ZnSnO<sub>3</sub> (amorphous), reaction Sn-O + H2 → Sn-H + H-O of one molecule with one Sn-O bond, attack on the Sn of one SnO5 unit, at a 1.96 Å bond selected for a low-lying product, leaving O shared by 1 Sn and 2 Zn at 110° and 112° to that bond
functional: PBE0-D3(BJ) on r2SCAN+rVV10 geometries
remark: barely checked against measurements; a learned potential made the glass; other bonds change too; probably about 0.2 eV too low, to judge by coupled cluster on molecules; the search is unsure in glasses with a metal; reducing the cations instead may be far more favourable; the attacked bond doesn't fully break
ΔE‡ (relative to the separated gas molecule and glass): 1.50 eV
E<sub>TS</sub> − E(lowest state of the molecule beside the bond): 0.94 eV

aqueous cleavage of the Si-Sb bond of SiF3-SbH2 (a cluster model of antimony-doped silicon) by F⁻, explicit solvation by 3 further H2O, 1 mol dm⁻³ etchant, by an associative mechanism
functional: ωB97M-V/C-PCM//B3LYP-D4
remark: this method missed its lab check; no saddle was found, so a constrained structure stands in for it
Gibbs free energy of the first transition state (Si-F bond formation) relative to the separated reactants at 25 °C: 43.0 kJ mol⁻¹

unsupported ultrathin film of rutile-phase TiO<sub>2</sub> (P42/mnm) consisting of 6 cation planes parallel to (110), 2×1 in-plane supercell, bare slab, 1 La replacing Ti plus 1 F replacing O in a 38 Å² cell, dopants in the film's middle layers
functional: one-shot HSE06 on r2SCAN+rVV10 orbitals and geometries
remark: not checked against measurements; one-shot gaps come out too wide in this compound; the k-mesh can miss a band edge
higher-vacuum-level-side electron affinity: 5.59 eV
E<sub>vac</sub> − E<sub>CBM</sub> on the side where the vacuum level is lower: 4.05 eV
computed band gap (counting any surface states): 2.85 eV

otherwise adsorbate-free Si<sub>0.5</sub>Ge<sub>0.5</sub>(001) 2×1 surface, epitaxially strained to Si (−2.0%), reaction OH* → O* + H* (decomposition of an adsorbed fragment; the group's H moves to a surface Si atom that is two bonds from its site, and its O atom bonds to a surface Ge atom that is bonded to its site) at the two atoms of one dimer (Si-OH and Si-H), 2.36 nm² surface cell
functional: HSE06-D3(BJ)//r2SCAN+rVV10
remark: not checked against measurements; its electronic state is in doubt; one random arrangement of the alloy
energy of reaction: 0.54 eV
ΔE<sub>r</sub> (product at best site found): -0.57 eV

(001)Ge/GeO<sub>2</sub> structure (model no. 2), O atom (bonded to 2 Ge at 1.75 to 1.76 Å with an angle of 121°; 2.1 Å from the defect's centre; 0.7 Å into the amorphous GeO2 from the interface) at a Ge dangling bond (backed by two O and one Ge) with added F (charge 0; 1.7 Å into the amorphous GeO2 from the interface) in a stack
functional: PBEsol ΔSCF on HSE06 geometries
remark: atoms' shifts narrowly missed their lab check; one small model of the interface
change in the same atom's O 1s binding energy on introducing the defect: 0.12 eV
ΔE<sub>B</sub>^initial(O 1s) vs. the same atom without the defect: 0.13 eV
final-state contribution to the O 1s core-level shift relative to the same atom without the defect: -0.01 eV

gas-phase protonolysis WOCl<sub>4</sub> + HN(CH<sub>3</sub>)<sub>2</sub> → WO(N(CH<sub>3</sub>)<sub>2</sub>)Cl<sub>3</sub> + HCl
functional: ωB97M-V//ωB97X-D3(BJ)
remark: this method missed its lab check on transition metals' reaction enthalpies
H(products) − H(reactants) at 298 K: -29.6 kJ mol⁻¹
ΔG<sub>r</sub> at 1 bar and 100 °C: -25.3 kJ mol⁻¹
ΔG<sub>r</sub> at 1 bar and 200 °C: -23.7 kJ mol⁻¹
ΔG<sub>r</sub> at 1 bar and 300 °C: -22.2 kJ mol⁻¹
ΔG<sub>r</sub> at 1 bar and 400 °C: -20.7 kJ mol⁻¹

baddeleyite-type hafnium dioxide, nitrogen–tantalum defect pair (N<sub>O</sub>–Ta<sub>Hf</sub>), 4-coordinate O site, mean O–Hf bond length 2.20 Å, spin-only moments 1 μB (charge -1) and 2 μB (charge -2)
functional: HISS
remark: the pair isn't bound at some charges; the host also self-traps holes; such values missed their lab check
spectral width of the emission at T = 0 K (h⁺ capture, initial q = -2): 0.56 eV

gaseous ZnH(vinyl), name: hydrido(vinyl)zinc
functional: binary-encounter-Bethe (BEB) theory on G0W0 levels//ωB97X-D3(BJ)
remark: not checked against measurements
electron-impact TICS at 100 eV: 8.51 Å²
electron-impact TICS at 200 eV: 7.13 Å²
electron-impact TICS at 500 eV: 4.55 Å²
electron-impact TICS at 1000 eV: 2.90 Å²

isolated slab with 5 metal-atom layers built from bulk P21/c ZrO<sub>2</sub> in the (111) orientation, HCl adsorbed on both faces, 3 per 49 Å² on each
functional: r2SCAN+rVV10
remark: not checked against measurements; sensitive to the arrangement of H; the k-mesh can miss a band edge
mean of the top- and bottom-surface EAs: 4.69 eV
computed band gap (counting any surface states): 3.36 eV

single Al adatom on Al(111) with the in-plane lattice expanded by 3% in both directions
functional: r2SCAN+rVV10
remark: not checked against measurements
activation energy for adatom hopping along the easiest direction: 0.057 eV

cubic SiC (carborundum) (F-43m), V_Si at the C core of the Lomer edge dislocation, Burgers vector 1/2⟨110⟩, line along ⟨110⟩, glide plane (001), core structure: 5/7 ring, one defect per 12.3 Å of line
functional: HSE06 on r2SCAN geometries
remark: not checked against measurements; the crystal between the cell's cores is strongly sheared; a neighbour fills the vacancy at the core or in the bulk
stable q (core site, E<sub>F</sub> − E<sub>V</sub> = E<sub>g</sub>/2): 1 e
most stable charge state in the bulk with the Fermi level at mid-gap: 2 e
core-site defect level (+1/0) above bulk E<sub>v</sub>: 1.37 eV
charge transition level ε(+2/+1) in the bulk, relative to the VBM: 1.43 eV
charge transition level ε(+1/-1) in the bulk, relative to the VBM: 2.13 eV

SiGe:Cd (F-43m, [Cd] = 1.5×10²¹ cm⁻³, 6.25% of the Ge sublattice), ordered alloy supercell, periodic charge-neutral doping, pristine r2SCAN lattice constants, SOC not included
functional: r2SCAN
remark: not checked against measurements
undoped-host L-valley offset E<sub>L</sub> − E<sub>c</sub>: 0.421 eV

hydroxylated α-cristobalite SiO<sub>2</sub>(101) (single silanols, 4.9 OH/nm²), reaction OH* + NH3 → NH2* + H2O (surface group's replacement), 1.63 nm² supercell
functional: transition-state theory on rev-vdW-DF2//r2SCAN+rVV10
remark: not checked against measurements; a higher saddle may lie on the way
log10(r/s⁻¹) per free site from the gas at 1 Torr and 100 °C: -12.0
log10(r/s⁻¹) per free site from the gas at 1 Torr and 200 °C: -9.1
log10(r/s⁻¹) per free site from the gas at 1 Torr and 300 °C: -7.3
log10(r/s⁻¹) per free site from the gas at 1 Torr and 400 °C: -6.0
decadic logarithm of the unimolecular rate constant (s⁻¹) for reaction of the adsorbed complex at 100 °C: -10.6
decadic logarithm of the unimolecular rate constant (s⁻¹) for reaction of the adsorbed complex at 200 °C: -6.1

GaN(10-10) passivated by one OH on each outermost Ga and one H on each outermost N, after replacing 2.0 OH per nm² by Br, reaction OH(surface) + 1/2 Br2(g) → Br(surface) + 1/2 O2(g) + 1/2 H2(g), 0.99 nm² surface cell
functional: HSE06//r2SCAN+rVV10
remark: not checked against measurements
avg. reaction energy, zero to current coverage: 1.46 eV

CH<sub>3</sub>CH<sub>2</sub>OH* → CH<sub>3</sub>CHOH* + H* step on an Rh(111) slab with 2.5 Me-amd per nm² already adsorbed, 1.57 nm² cell, Me-amd: N,N'-dimethylacetamidinate
functional: harmonic transition-state theory on r2SCAN+rVV10//rev-vdW-DF2
remark: the same calculation in rev-vdW-DF2 missed its lab check on clean surfaces' barriers; the slab's lower magnetic state isn't used
log10 of the forward rate coefficient in s⁻¹ at 200 °C: 5.8
log10 of the forward rate coefficient in s⁻¹ at 300 °C: 7.0
log10 of the forward rate coefficient in s⁻¹ at 400 °C: 7.8
log10 of the reverse reaction rate per site in s⁻¹ at unit coverages and 300 °C: 5.6

β-Ga2O3 (C2/m), Ti on Ga's site, charge 0, spin 1/2, on the Ga site with 6 O at a mean 2.00 Å, about Cs symmetry, nucleus: Ga with 4 O at 1.83 to 1.86 Å, 3.45 Å from the atom with the most spin, mean of 2 alike
functional: r2SCAN on HSE06 geometries
⁶⁹Ga quadrupole coupling constant: 14.4 MHz
Voronoi atomic spin population ρ: 0.000 electrons